Simulation summary

compound  case  theory  result
gaseous LaCl3(SMe2)  name: trichloro(dimethyl sulfide)lanthanum  ωB97M-V//ωB97X-D3(BJ)  S 3p share of the orbital emptied by vertical ionization 76 %; H 1s share of the orbital emptied by vertical ionization 11 %; root-mean-square radius of the orbital emptied by vertical ionization 1.7 Å
gaseous In(SH)3  name: tris(sulfanyl)indium  ωB97M-V//ωB97X-D3(BJ)  S 3p share of the orbital emptied by vertical ionization 98 %; root-mean-square radius of the orbital emptied by vertical ionization 1.9 Å
gaseous La(SMe)3  name: tris(methanethiolato)lanthanum  ωB97M-V//ωB97X-D3(BJ)  S 3p share of the orbital emptied by vertical ionization 87 %; H 1s share of the orbital emptied by vertical ionization 6 %; La 5d share of the orbital emptied by vertical ionization 4 %; root-mean-square radius of the orbital emptied by vertical ionization 2.1 Å
gaseous SF2Br  name: bromodifluorosulfur  ωB97M-V//ωB97X-D3(BJ)  S 3p share of the orbital emptied by vertical ionization 57 %; F 2p share of the orbital emptied by vertical ionization 23 %; Br 4p share of the orbital emptied by vertical ionization 18 %; root-mean-square radius of the orbital emptied by vertical ionization 1.6 Å
gaseous Zr(OMe)3(SMe)  name: (methanethiolato)trimethoxozirconium  ωB97M-V//ωB97X-D3(BJ)  S 3p share of the orbital emptied by vertical ionization 83 %; H 1s share of the orbital emptied by vertical ionization 5 %; O 2p share of the orbital emptied by vertical ionization 5 %; Zr 4d share of the orbital emptied by vertical ionization 5 %; root-mean-square radius of the orbital emptied by vertical ionization 1.6 Å
gaseous BH2(SMe)  name: (methanethiolato)borane  ωB97M-V//ωB97X-D3(BJ)  S 3p share of the orbital emptied by vertical ionization 74 %; B 2p share of the orbital emptied by vertical ionization 16 %; H 1s share of the orbital emptied by vertical ionization 6 %; root-mean-square radius of the orbital emptied by vertical ionization 1.5 Å
gaseous GeH3(SH)  name: (sulfanyl)germane  ωB97M-V//ωB97X-D3(BJ)  S 3p share of the orbital emptied by vertical ionization 90 %; H 1s share of the orbital emptied by vertical ionization 9 %; root-mean-square radius of the orbital emptied by vertical ionization 1.5 Å
gaseous SnF4(SMe2)  name: (dimethyl sulfide)tetrafluorotin  ωB97M-V//ωB97X-D3(BJ)  S 3p share of the orbital emptied by vertical ionization 69 %; F 2p share of the orbital emptied by vertical ionization 13 %; H 1s share of the orbital emptied by vertical ionization 10 %; root-mean-square radius of the orbital emptied by vertical ionization 1.8 Å